MACE-MPA-0 (machine-learned potential) gives 6H-carborundum in P6_3mc (initial space group P63mc) an energy relative to the P3m1 structure of -0.63 meV/atom.